DFT results

When hole transport in orthorhombic GeB3 [Imma] is calculated with r2SCAN+SOC, the Seebeck coefficient at 300 K (doping 1e+18 per cm³) is 626 μV/K, the Seebeck coefficient at 300 K (doping 1e+19 per cm³) is 429 μV/K, the Seebeck coefficient at 300 K (doping 1e+20 per cm³) is 246 μV/K and the Seebeck coefficient at 300 K (doping 1e+21 per cm³) is 109 μV/K.
When conduction electrons in orthorhombic BaYCuTe2S [Cmcm] is calculated with r2SCAN+SOC (remark: The undoped crystal's own electrons and holes change the coefficient by 10 μV/K or more up to 10¹⁸ per cm³ at 900 K, and the second set's often at heavier doping and lower temperature too. Those values hang on the gap, and on giving electrons and holes the same relaxation time. r2SCAN usually makes a gap too narrow. HSE06 gives these bands a gap of 1.06 eV), the Seebeck coefficient at 300 K (doping 1e+18 per cm³) is -398 μV/K, the Seebeck coefficient at 300 K (doping 1e+19 per cm³) is -208 μV/K and the Seebeck coefficient at 300 K (doping 1e+20 per cm³) is -67 μV/K.
When holes in Y2ZnO4 [C2/m] is calculated with r2SCAN+SOC, the Seebeck coefficient at 300 K (doping 1e+18 per cm³) is 600 μV/K, the Seebeck coefficient at 300 K (doping 1e+19 per cm³) is 402 μV/K, the Seebeck coefficient at 300 K (doping 1e+20 per cm³) is 210 μV/K and the Seebeck coefficient at 300 K (doping 1e+21 per cm³) is 58 μV/K.
We ran r2SCAN+SOC on conduction electrons in tetragonal ordered CaSe0.75S0.25 [P4/mmm] and found that its Seebeck coefficient at 300 K (doping 1e+18 per cm³) is -497 μV/K, its Seebeck coefficient at 300 K (doping 1e+19 per cm³) is -302 μV/K, its Seebeck coefficient at 300 K (doping 1e+20 per cm³) is -126 μV/K and its Seebeck coefficient at 300 K (doping 1e+21 per cm³) is -32 μV/K.
We ran HSE06+SOC on hole transport in tetragonal Hf2Ni2GaSb [I-42d] and found that its Seebeck coefficient at 300 K (doping 1e+18 per cm³) is 545 μV/K, its Seebeck coefficient at 300 K (doping 1e+19 per cm³) is 353 μV/K, its Seebeck coefficient at 300 K (doping 1e+20 per cm³) is 190 μV/K and its Seebeck coefficient at 300 K (doping 1e+21 per cm³) is 63 μV/K.
We ran HSE06+SOC on hole transport in orthorhombic BaGeOF4 [Pbcm] and found that its Seebeck coefficient at 300 K (doping 1e+18 per cm³) is 711 μV/K, its Seebeck coefficient at 300 K (doping 1e+19 per cm³) is 512 μV/K, its Seebeck coefficient at 300 K (doping 1e+20 per cm³) is 314 μV/K and its Seebeck coefficient at 300 K (doping 1e+21 per cm³) is 109 μV/K.
We ran HSE06+SOC on hole transport in monoclinic BaCaSiS4 [P2_1/m] and found that its Seebeck coefficient at 300 K (doping 1e+18 per cm³) is 570 μV/K, its Seebeck coefficient at 300 K (doping 1e+19 per cm³) is 374 μV/K, its Seebeck coefficient at 300 K (doping 1e+20 per cm³) is 194 μV/K and its Seebeck coefficient at 300 K (doping 1e+21 per cm³) is 52 μV/K.
When holes in 2H-SnS2 [P-3m1] is calculated with r2SCAN+SOC, the Seebeck coefficient at 300 K (doping 1e+18 per cm³) is 674 μV/K, the Seebeck coefficient at 300 K (doping 1e+19 per cm³) is 476 μV/K, the Seebeck coefficient at 300 K (doping 1e+20 per cm³) is 279 μV/K and the Seebeck coefficient at 300 K (doping 1e+21 per cm³) is 105 μV/K.
When hole transport in trigonal MgZn2P2 [P-3m1] is calculated with r2SCAN+SOC (remark: The undoped crystal's own electrons and holes change the coefficient by 10 μV/K or more up to 10¹⁸ per cm³ at 900 K, and the second set's often at heavier doping and lower temperature too. Those values hang on the gap, and on giving electrons and holes the same relaxation time. r2SCAN usually makes a gap too narrow. HSE06 gives these bands a gap of 1.22 eV), the Seebeck coefficient at 300 K (doping 1e+18 per cm³) is 551 μV/K, the Seebeck coefficient at 300 K (doping 1e+19 per cm³) is 355 μV/K, the Seebeck coefficient at 300 K (doping 1e+20 per cm³) is 174 μV/K and the Seebeck coefficient at 300 K (doping 1e+21 per cm³) is 47 μV/K.
We ran HSE06+SOC on hole transport in kesterite Cu2BeSnSe4 and found that its Seebeck coefficient at 300 K (doping 1e+18 per cm³) is 515 μV/K, its Seebeck coefficient at 300 K (doping 1e+19 per cm³) is 320 μV/K, its Seebeck coefficient at 300 K (doping 1e+20 per cm³) is 148 μV/K and its Seebeck coefficient at 300 K (doping 1e+21 per cm³) is 60 μV/K.
We ran r2SCAN+SOC on conduction electrons in tetragonal LaBiO2Te [I4mm] (remark: The undoped crystal's own electrons and holes change the coefficient by 10 μV/K or more up to 10¹⁹ per cm³ at 900 K, and the second set's often at heavier doping and lower temperature too. Those values hang on the gap, and on giving electrons and holes the same relaxation time. r2SCAN usually makes a gap too narrow. HSE06 gives these bands a gap of 1.01 eV) and found that its Seebeck coefficient at 300 K (doping 1e+18 per cm³) is -338 μV/K, its Seebeck coefficient at 300 K (doping 1e+19 per cm³) is -159 μV/K, its Seebeck coefficient at 300 K (doping 1e+20 per cm³) is -95 μV/K and its Seebeck coefficient at 300 K (doping 1e+21 per cm³) is -36 μV/K.
When conduction electrons in monoclinic SnSe5 [C2/m] is calculated with HSE06+SOC, the Seebeck coefficient at 300 K (doping 1e+18 per cm³) is -406 μV/K, the Seebeck coefficient at 300 K (doping 1e+19 per cm³) is -216 μV/K, the Seebeck coefficient at 300 K (doping 1e+20 per cm³) is -87 μV/K and the Seebeck coefficient at 300 K (doping 1e+21 per cm³) is -26 μV/K.
When conduction electrons in monoclinic YGeF7 [P2_1] is calculated with r2SCAN+SOC, the Seebeck coefficient at 300 K (doping 1e+18 per cm³) is -466 μV/K, the Seebeck coefficient at 300 K (doping 1e+19 per cm³) is -271 μV/K, the Seebeck coefficient at 300 K (doping 1e+20 per cm³) is -105 μV/K and the Seebeck coefficient at 300 K (doping 1e+21 per cm³) is -22 μV/K.
When hole transport in tetragonal Ba4BiPO [I4mm] is calculated with HSE06+SOC, the Seebeck coefficient at 300 K (doping 1e+18 per cm³) is 366 μV/K, the Seebeck coefficient at 300 K (doping 1e+19 per cm³) is 183 μV/K, the Seebeck coefficient at 300 K (doping 1e+20 per cm³) is 62 μV/K and the Seebeck coefficient at 300 K (doping 1e+21 per cm³) is 11 μV/K.
We ran HSE06+SOC on hole transport in monoclinic Ge2P2S6 [Pc] and found that its Seebeck coefficient at 300 K (doping 1e+18 per cm³) is 586 μV/K, its Seebeck coefficient at 300 K (doping 1e+19 per cm³) is 390 μV/K, its Seebeck coefficient at 300 K (doping 1e+20 per cm³) is 209 μV/K and its Seebeck coefficient at 300 K (doping 1e+21 per cm³) is 88 μV/K.
When hole transport in monoclinic Cu2HgSiSeS3 [Cm] is calculated with HSE06+SOC, the Seebeck coefficient at 300 K (doping 1e+18 per cm³) is 503 μV/K, the Seebeck coefficient at 300 K (doping 1e+19 per cm³) is 310 μV/K, the Seebeck coefficient at 300 K (doping 1e+20 per cm³) is 162 μV/K and the Seebeck coefficient at 300 K (doping 1e+21 per cm³) is 90 μV/K.
When hole transport in lautite (CuAsS) [Pnma] is calculated with HSE06+SOC, the Seebeck coefficient at 300 K (doping 1e+18 per cm³) is 404 μV/K, the Seebeck coefficient at 300 K (doping 1e+19 per cm³) is 218 μV/K, the Seebeck coefficient at 300 K (doping 1e+20 per cm³) is 92 μV/K and the Seebeck coefficient at 300 K (doping 1e+21 per cm³) is 43 μV/K.
When conduction electrons in monoclinic V2O5 [Cc] is calculated with r2SCAN+SOC, the Seebeck coefficient at 300 K (doping 1e+18 per cm³) is -565 μV/K, the Seebeck coefficient at 300 K (doping 1e+19 per cm³) is -368 μV/K, the Seebeck coefficient at 300 K (doping 1e+20 per cm³) is -182 μV/K and the Seebeck coefficient at 300 K (doping 1e+21 per cm³) is -59 μV/K.
When conduction electrons in orthorhombic ordered Sn0.875Ge0.125O2 [Immm] is calculated with HSE06+SOC, the Seebeck coefficient at 300 K (doping 1e+18 per cm³) is -306 μV/K, the Seebeck coefficient at 300 K (doping 1e+19 per cm³) is -131 μV/K and the Seebeck coefficient at 300 K (doping 1e+20 per cm³) is -34 μV/K.
We ran r2SCAN+SOC on hole transport in orthorhombic Sr2ZnP2 [Cmc2_1] and found that its Seebeck coefficient at 300 K (doping 1e+18 per cm³) is 425 μV/K, its Seebeck coefficient at 300 K (doping 1e+19 per cm³) is 234 μV/K, its Seebeck coefficient at 300 K (doping 1e+20 per cm³) is 87 μV/K and its Seebeck coefficient at 300 K (doping 1e+21 per cm³) is 43 μV/K.
We ran HSE06+SOC on conduction electrons in tetragonal Ti3Ni4Bi2Sb2 [I-42m] and found that its Seebeck coefficient at 300 K (doping 1e+18 per cm³) is -540 μV/K, its Seebeck coefficient at 300 K (doping 1e+19 per cm³) is -345 μV/K, its Seebeck coefficient at 300 K (doping 1e+20 per cm³) is -171 μV/K and its Seebeck coefficient at 300 K (doping 1e+21 per cm³) is -56 μV/K.
When hole transport in orthorhombic TiS3 [Cmcm] is calculated with HSE06+SOC, the Seebeck coefficient at 300 K (doping 1e+18 per cm³) is 464 μV/K, the Seebeck coefficient at 300 K (doping 1e+19 per cm³) is 270 μV/K, the Seebeck coefficient at 300 K (doping 1e+20 per cm³) is 106 μV/K and the Seebeck coefficient at 300 K (doping 1e+21 per cm³) is 56 μV/K.
We ran HSE06+SOC on electrons in Zr(AsO4)F [C2/m] and found that its Seebeck coefficient at 300 K (doping 1e+18 per cm³) is -680 μV/K, its Seebeck coefficient at 300 K (doping 1e+19 per cm³) is -484 μV/K, its Seebeck coefficient at 300 K (doping 1e+20 per cm³) is -301 μV/K and its Seebeck coefficient at 300 K (doping 1e+21 per cm³) is -141 μV/K.
When conduction electrons in orthorhombic ZrPdSi [Pnma] is calculated with HSE06+SOC, the Seebeck coefficient at 300 K (doping 1e+18 per cm³) is -9 μV/K, the Seebeck coefficient at 300 K (doping 1e+19 per cm³) is -10 μV/K, the Seebeck coefficient at 300 K (doping 1e+20 per cm³) is -22 μV/K and the Seebeck coefficient at 300 K (doping 1e+21 per cm³) is -21 μV/K.